Computed values

[B3LYP-D4/C-PCM] the second transition state in the aqueous oxidation of the Si-Si bond of SiH2(OH)-SiH3 (a cluster model of silicon) by peracetic acid with HF, 3 further explicit waters, etchant at 1 mol/L, its parts already together, multistep oxidation; at this point: Si-O forms, Si-Si breaks, O-O breaks and 3 H transfers: Si–Si distance to the leaving group = 2.416 angstrom, absolute value of the imaginary frequency = 398 1/cm
[B3LYP-D4/C-PCM] second intermediate in the aqueous cleavage of the Si-Si bond of SiH2-Si on an edge of a ten-atom cage cut from silicon and capped with H, as on a (100) face (a cluster model of silicon) by HF, 3 further explicit waters, etchant at 1 mol/L, associative path; at this point: with the bond broken and a new group on the center: Si–Si distance to the leaving group = 2.979 angstrom, Si–F distance to the incoming group = 1.696 angstrom, angle subtended at the central atom by the added group and the leaving group = 171 °
[B3LYP-D4/C-PCM] first intermediate in the aqueous oxidation of the Si-Si bond of Si(SiH3)F2-SiH3 (a cluster model of silicon) by H2O2, 1 further explicit water, etchant at 1 mol/L, multistep oxidation; at this point: adduct: Si–Si distance to the leaving group = 2.350 angstrom, Si–O distance to the incoming group = 1.845 angstrom, angle subtended at the central atom by the added group and the leaving group = 116 °
[B3LYP-D4/C-PCM] TS1 for aqueous H2O2 oxidation of the Si-Si bond in the silicon cluster SiF3-SiH2OH, 3 further explicit waters, etchant at 1 mol/L, multistep oxidation; at this point: Si-O forms: Si–Si distance to the leaving group = 2.347 angstrom, absolute value of the imaginary frequency = 69 1/cm, Si···O distance for the bond being formed = 2.195 angstrom, angle between the forming bond and the leaving-group bond = 90 °
[B3LYP-D4/C-PCM] first transition state in the aqueous oxidation of the Si-Si bond of SiF-Si at a corner of a ten-atom cage cut from silicon and capped with H, as on a (111) face (a cluster model of silicon) by H2O2 with HCl, 3 further explicit waters, etchant at 1 mol/L, its parts already together, multistep oxidation; at this point: Si-O forms and H transfer: Si–Si distance to the leaving group = 2.369 angstrom, absolute value of the imaginary frequency = 227 1/cm, Si···O distance for the bond being formed = 2.005 angstrom, angle between the forming bond and the leaving-group bond = 84 °